Simulation summary

* (10-14)-oriented NiCl2 surface, ligand transfer Cl* + HI → I* + HCl, which hands I to a top Ni atom (originally bonded to 5 Cl), simulation cell with a 1.44 nm² cross-section parallel to the surface: r2SCAN+rVV10 (remark: the saddle may be that of another motion) interatomic I-Ni distance in the activated complex (bond made by the reaction) 4.66 Å, interatomic H-Cl distance in the activated complex (bond made by the reaction) 1.48 Å, H-I separation at the saddle point (bond broken in the reaction) 1.98 Å, Cl-Ni separation at the saddle point (bond broken in the reaction) 2.32 Å, lower bound on the imaginary frequency of the first-order saddle point 40 cm-1